Task: estimate the the learned potential PET-MAD (at r²SCAN's structures) result for Pt2Si (I4/mmm).
Answer: formation energy by a learned potential -0.755 eV per atom, height above the mixture of other formulas by a learned potential -122 meV per atom and pressure by a learned potential at DFT's cell 0.4 GPa
In experiments on it, the formation enthalpy is -213.4 kJ/mol, or -0.73719 eV/atom.

Q: What does the learned potential PET-OMATPES (at r²SCAN's structures) give for Ni9Fe3Cr2P7 (P-6)?
A: The formation energy by a learned potential is -0.506 eV per atom, the height by a learned potential above the mixture, or above the other try is 13 meV per atom and the pressure by a learned potential at DFT's cell is 0.5 GPa.

Task: estimate the the learned potential PET-OMATPES (at r²SCANh's structures) result for Cu2CoO4 (P-1).
Answer: formation energy by a learned potential -0.937 eV per atom and pressure by a learned potential at DFT's cell 2.4 GPa

Q: What does the learned potential PET-OMATPES (at r²SCAN's structures) give for Na2MnSO4F2 (C2/c)?
A: The formation energy by a learned potential is -2.305 eV per atom, the height by a learned potential above the mixture, or above the other try is 18 meV per atom and the pressure by a learned potential at DFT's cell is -1.1 GPa.